First-principles data

AM05 gives RbNa3F4 in Pm-3m a formation energy of -2.74 eV per atom.